r²SCAN ΔSCF on r²SCAN+rVV10 geometries run on dried non-crystalline SiO2 with strained, surface-exposed Si and free OH at an areal density of 1.4 nm⁻², C atom (bonded to 3 H and C; 1.8 Å above the adsorbate-free surface's top heavy atom) of intact adsorbed Hf(MeCp)2Me(OMe), adsorbed at a surface density of 0.69 × 10¹⁴ per cm² (remark: not checked against measurements; one small patch, and a learned potential made the glass; the surface is metastable, as it has a lower form) finished: core-level C 1s binding-energy shift (relative to C bonded to 3 H and C in gaseous Hf(MeCp)2Me(OMe), 1.50 Å from its heavy neighbour) = -0.08 eV, initial-state part of the C 1s shift (relative to C bonded to 3 H and C in gaseous Hf(MeCp)2Me(OMe), 1.50 Å from its heavy neighbour) = 0.59 eV, final-state (screening) part of the C 1s shift (relative to C bonded to 3 H and C in gaseous Hf(MeCp)2Me(OMe), 1.50 Å from its heavy neighbour) = -0.67 eV
PBEsol ΔSCF on r²SCAN+rVV10 geometries run on a-HfO2 (6.7 F/nm²), C atom (bonded to 3 H and N; one of 8 alike) of intact adsorbed Hf(NMe2)4, adsorbed at a surface density of 0.84 × 10¹⁴ per cm² (remark: not checked against measurements; one small patch, and a learned potential made the glass; the surface is metastable, as it has a lower form) finished: core-level shift of C 1s, referenced to C bonded to 3 H and N in isolated Hf(NMe2)4, mean of 8 such atoms = 0.60 eV